4H-SiC (P63mc, no. 186), interstitial Au (Au_i), 4H polytype, charge -1, on the Si site with 4 C at 1.88 to 1.89 Å, atom: Au with 4 C at 2.05 to 2.49 Å and 1 Si at 2.27 Å, part of the defect; r²SCAN ΔSCF (remark: such values missed their lab check, which had only other elements; the frozen core may make Au's shifts too large); Au 4f binding energy minus that of gold substituting for silicon in charge state -3: 2.15 eV; initial-state contribution to the Au 4f core-level shift relative to substitutional Au on the Si site in charge state -3: 1.89 eV; final-state component of the Au 4f CLS (vs. Au_Si with q = -3): 0.26 eV